tetragonal HgSnSe₂ (#123) / rVV10 / lowest ω_opt(Γ) (< 0 if imaginary): 22.00 cm⁻¹
monoclinic Fe₃Pt₆Mn₂Ni (#12) / MACE-MPA-0 (machine-learned potential) (remark: not the ground state) / GH: 74.86 GPa / Hill Young's modulus EH: 198.6 GPa / Γ-point frequency of the computational cell's topmost phonon branch: 233.9 cm⁻¹ / enthalpy of mixing ΔH_mix from the Cmmm end members FePt₂Ni and FePt₂Mn: -17.17 meV/atom / νH: 0.327 / longitudinal sound speed in the polycrystalline material: 4.456 km/s